Task: estimate the ωB97X-D3(BJ) result for the first-order saddle point along the gas-phase abstraction path from Pt(CH3)2(CO)2 + OH to Pt(CH2)(CH3)(CO)2 + H2O (doublet path).
Answer: C-H distance (breaking bond) 1.16 Å, C-H Mayer bond order (breaking bond) 0.77, O-H distance (forming bond) 1.47 Å and O-H Mayer bond order (forming bond) 0.27

Q: What does DFT (r2SCAN) give for an O atom (bonded to 1 Ga and 2 Zn; 2.68 Å from the defect) at interstitial H (charge -1; as a hydroxyl; nearest metals Zn at 2.4 Å, Zn at 2.5 Å, Ga at 2.6 Å, Zn at 2.7 Å and Ga at 3.2 Å) in amorphous gallium-zinc oxide (1:2 Ga:Zn) (remark: such values missed their lab check; a learned potential made the glass; the structure isn't a minimum in HSE06; metals trap two of the electrons, and in HSE06 such forms are almost never as stable as charge +1; includes a lasting rearrangement of the glass)?
A: The quadrupole coupling C_Q of ¹⁷O is 5.67 MHz and the field-gradient asymmetry η is 0.58.

Q: What does r2SCAN on r2SCAN+rVV10 geometries give for a Se atom (in C3H9ClSbSeSi; bonded to Si and Sb; accepting an H bond from O) of the adsorbed product of the step O-SbCl2* + Se(SiMe3)2 → O-SbCl(Se(SiMe3))* + SiMe3Cl (earlier: SbCl3 binds at O-H and loses Cl as HCl) on hydroxylated α-cristobalite SiO2(101) (single silanols, 4.9 OH/nm²) (coverage 0.61 per nm²) (remark: the product may have lower forms; less sure, as electrons probably drifted into a level that the hole pulls down)?
A: The Bader charge of Se (with the core hole, counting its charge) is -0.54 e and the adsorbate's gain of Bader electrons with the core hole (which overstates the charge transfer) is 0.15.

Task: estimate the DFT (r2SCAN) result for heavily oxygen-doped BAs (F-43m, 1.1×10²¹ dopant atoms/cm³ on 3.12% of the arsenic sites) (periodic array of neutral dopants, at the undoped r2SCAN lattice, site symmetry mm2, no spin-orbit coupling) (remark: not checked against measurements; another form is close in energy, and other methods may prefer it; the conduction band edge is ill-defined).
Answer: shift on doping of the lowest level into which the conduction band edge splits (minority spin) -0.292 eV, spectral weight of the lowest level into which the conduction band edge splits (minority spin) 31 %, shift on doping of the second-lowest level into which the conduction band edge splits (minority spin) 0.068 eV, spectral weight of the second-lowest level into which the conduction band edge splits (minority spin) 21 %, shift on doping of the third-lowest level into which the conduction band edge splits (minority spin) 0.364 eV and spectral weight of the third-lowest level into which the conduction band edge splits (minority spin) 43 %

Task: estimate the DFT (r2SCAN) result for Zn migration by the interstitial mechanism in CaF2 (space group Fm-3m) (path: the lowest for long-range travel, charge +2) (remark: a rival form or path lies close; not checked against measurements).
Answer: migration barrier at a hydrostatic volume change of -1.5% 2.177 eV, migration barrier at a hydrostatic volume change of +1.5% 1.978 eV, migration barrier at -2% biaxial strain in the (001) plane in the most favourable orientation 2.199 eV, migration barrier at +2% biaxial strain in the (001) plane in the most favourable orientation 1.832 eV, migration barrier at -1% strain under uniaxial stress along [110] in the most favourable orientation 2.062 eV and migration barrier at +1% strain under uniaxial stress along [110] in the most favourable orientation 2.022 eV

Task: estimate the ωB97M-V/C-PCM//B3LYP-D4 result for the aqueous ScF2(H2O)-NHSc(OH)2(H2O) + F⁻ reaction (Sc–N cleavage, ScN cluster model) (3 further explicit waters, etchant at 1 mol/L, a path on which the metal first binds the new group) (remark: this method missed its lab check; the change with temperature is unreliable; the metal has fewer neighbors than in many solids, so may react far more easily than its film; the metal may hold too few waters; ωB97M-V's barriers on metals are below measured ones; forms with a further bridge, which can be much lower, were left out).
Answer: log10 of the Eyring rate per bond in s⁻¹ (80 °C, 1 mol/L of etchant) 5.3

Q: What does DFT (PBEsol) give for platinum dialuminide (space group No. 225) (fluorite-type structure, in shear on (111) along [-1-12], other stresses relaxed) (remark: past the first instability in r2SCAN)?
A: The true shear stress (at 10.5% shear strain) is 2.44 GPa, the true shear stress (at 12.2% shear strain) is 2.51 GPa, the true shear stress (at 13.1% shear strain) is 2.44 GPa and the true shear stress (at 14% shear strain) is 2.32 GPa.

Q: What does HSE06 on r2SCAN geometries give for a Ga atom (bonded to 4 O; to 5 O without the defect; 2.51 Å from the defect) at an O vacancy with one H 2.6 Å away (charge -1; as H on metal; the missing O was bonded to 3 In and 1 Ga; the metals nearest to the vacant site are In at 1.7 Å, Ga at 2.2 Å, In at 2.2 Å, Ga at 2.5 Å and Ga at 3.5 Å) in amorphous indium-gallium oxide (2:1 In:Ga) (remark: such values missed their lab check; a learned potential made the glass; metals trap two of the electrons, and in HSE06 such forms are almost never as stable as charge +1)?
A: The quadrupole coupling C_Q of ⁷¹Ga is -26.1 MHz.

Q: What does DFT (r2SCAN) give for an O atom (bonded to 3 Ga; 3.05 Å from the defect) at an O vacancy holding one H (charge +1; as H on metal; the missing O was bonded to 3 Ga; nearest metals Ga at 1.5 Å, Ga at 1.9 Å, Ga at 3.4 Å, Ga at 3.6 Å and Ga at 3.6 Å) in amorphous indium-gallium oxide (1:5 In:Ga) (remark: such values missed their lab check; a learned potential made the glass; includes a lasting rearrangement of the glass)?
A: The quadrupole coupling C_Q of ¹⁷O is 5.96 MHz and the field-gradient asymmetry η is 0.14.

Task: estimate the LAK on r2SCAN geometries result for a Zn atom (bonded to 5 O; 2.93 Å from the defect) at an O vacancy holding one H (charge -1; as H on metal; the missing O was bonded to 1 In, 1 Ga and 2 Zn; nearest metals In at 1.6 Å, Ga at 1.6 Å, Zn at 2.5 Å, Ga at 2.9 Å and Zn at 2.9 Å) in amorphous In-Ga-Zn oxide (In:Ga:Zn = 1:1:2) (remark: such values missed their lab check; a learned potential made the glass; metals trap two of the electrons, and in HSE06 such forms are almost never as stable as charge +1).
Answer: quadrupole coupling C_Q of ⁶⁷Zn 15.3 MHz

Task: estimate the r2SCAN+rVV10 result for the etch step H(g) → H (on the site's neighbour Si), with none of the surface's bonds parted, though Si-Si is stretched to 2.9 Å (the first reaction of H• near the C-Si back bond of (*Si)2(*SiH)CH; C in place of the reacting Si atom) on Si(100)-(2×1), with one H on each dimer atom (1.18 nm² cell) (remark: its k-points omit Γ, so the gap may be too wide).
Answer: highest occupied level of the slab (before the step, relative to vacuum) -5.20 eV and lowest unoccupied level of the slab (before the step, relative to vacuum) -3.55 eV

Task: estimate the binary-encounter-Bethe (BEB) theory on G0W0 levels//ωB97X-D3(BJ) result for gaseous Mo(NMe2)3 (name: tris(dimethylamido)molybdenum) (remark: not checked against measurements).
Answer: electron-impact ionization rate coefficient (Maxwellian electrons, kT = 2 eV) 2.1e-15 m³/s, electron-impact ionization rate coefficient (Maxwellian electrons, kT = 3 eV) 1.2e-14 m³/s, electron-impact ionization rate coefficient (Maxwellian electrons, kT = 5 eV) 5.9e-14 m³/s and electron-impact ionization rate coefficient (Maxwellian electrons, kT = 10 eV) 2.6e-13 m³/s

Q: What does rev-vdW-DF2 give for HfCp(NH)Cl2 adsorbed on Hf/N-terminated HfN(100)?
A: The longest C-C bond length within the adsorbate is 1.43 Å, the longest Hf-Cl bond length within the adsorbate is 2.82 Å and the Hf-N bond length within the adsorbate is 2.03 Å.

Task: estimate the HSE06 on r2SCAN geometries result for an H atom (neighbours In at 1.91 Å (which has 3 O), Zn at 1.99 Å (4 O), Zn at 2.07 Å (4 O); nearest O at 2.47 and 2.48 Å) at an O vacancy with one H 3.6 Å away (charge 0; as H on metal; the missing O was bonded to 3 In; the metals nearest to the vacant site are In at 2.0 Å, In at 2.0 Å, In at 2.7 Å, In at 3.4 Å and In at 3.5 Å) in amorphous In-Zn oxide (In:Zn = 2:1) (remark: not checked against measurements; a learned potential made the glass; it may ionize in a larger cell; this form is never the stable one in HSE06).
Answer: isotropic ¹H hyperfine coupling 44.3 MHz, principal ¹H hyperfine value (smallest in size) 42.9 MHz, principal ¹H hyperfine value (middle in size) 43.3 MHz and principal ¹H hyperfine value (largest in size) 46.6 MHz

Q: What does HSE06 ΔSCF on r2SCAN+rVV10 geometries give for a C atom (in C2H5; bonded to 3 H and C) of reacted ZnEt2 (split into C2H5ClZn (with Cl from the slab, on Cl) and C2H5 (on Ge)) on dimerized (100) surface of Si0.5Ge0.5 with (2×1) periodicity and one chlorine atom adsorbed on each dimer atom (coverage 0.82 per nm²) (remark: not checked against measurements; one random arrangement of the alloy; other products may be lower)?
A: The core-level C 1s binding-energy shift (relative to C bonded to 3 H and C in gaseous ZnEt2) is -0.56 eV.

Task: estimate the rev-vdW-DF2 result for Si2Cl6 on the Si-terminated CoSi2(111) surface bearing 0.7 1,4-diisopropyl-1,4-diazabutadiene ligands per nm² (1.49 nm² cell, iPr-dad: 1,4-diisopropyl-1,4-diazabutadiene).
Answer: net Bader charge on the adsorbate -0.07 e, work function change on adsorption 0.12 eV and highest harmonic wavenumber of the adsorbate 591 cm-1